MgO (space group Fm-3m), Li on Mg's site next to N on O's site, charge +3, spin 1/2, about Cs symmetry, nucleus: Mg with 6 O at 1.97 to 2.15 Å and 1 N at 2.46 Å, 2.46 Å from the atom with the most spin / DD-PBE0 on HSE06 geometries (remark: the isotropic part lacks core polarization) / A_iso(²⁵Mg) -1.71 MHz / b(²⁵Mg) = (A∥ − a)/2 -0.37 MHz
cubic In2O3, Ga–Mg complex (GaIn–MgIn), charge 0, spin 1/2, on the In site with 6 O at a mean 2.18 Å and the In site with 6 O at a mean 2.19 Å, about C1 symmetry, nucleus: Mg with 6 O at 2.09 to 2.19 Å, part of the defect, 2.15 Å from the atom with the most spin / r2SCAN on HSE06 geometries (remark: a lower, rearranged state exists; the isotropic part lacks core polarization) / A_iso(²⁵Mg) 3.28 MHz / b(²⁵Mg) = (A∥ − a)/2 -0.17 MHz